DFT results

Formula  System  Method  Remark  Elastic constant C44 [GPa]  Elastic constant C55 [GPa]  Elastic constant C66 [GPa]
Pca21-phase HfO2 with silicon on 6.25% of its cation sites and charge-uncompensated vacancies on 1.56% of its O sites  0 GPa, Hf30Si2O63 quasirandom supercell, single configuration, single domain, 1-axis on the long axis, 3-axis on the polarization vector as defined from cubic fluorite  DFT-PBEsol  not checked against measurements  85  62  103
polar orthorhombic (Pca21) Hf0.5Zr0.5O2 with Ga on 18.8% of the cation sites and compensating vacancies on 4.69% of the O sites  stress-free, one quasi-random Hf13Zr13Ga6O61 cell, single domain, axis 1 the long one and 3 along the polarization as counted from fluorite  r2SCAN+rVV10  not checked against measurements  75  54  92